| compound | case | functional | remark | result |
|---|---|---|---|---|
| (11-20) slab in vacuum with 10 cation layers cleaved from bulk wurtzite ZnO (space group P6_3mc) | with 1 × (O replaced by 2 Cl) on each face per 29 Å² cell | one-shot HSE06 on r²SCAN+rVV10 orbitals and geometries | not checked against measurements; the k-mesh can miss a band edge | mean electron affinity χ of the two faces, referenced to the bulk conduction band minimum 5.01 eV |
| substrate-free Hf₀.₅Zr₀.₅O₂ film with a thickness of 6 cation layers, cut parallel to the (100) plane of the polar Pca21 crystal | polar axis c, Hf and Zr in alternate planes, at +3% biaxial strain, bare | r²SCAN+rVV10 | not checked against measurements; it may have no barrier to the lower form; only metastable; the k-mesh can miss a band edge | electron affinity (EA) based on the bulk conduction band edge, on the face with positive polarisation charge 3.10 eV |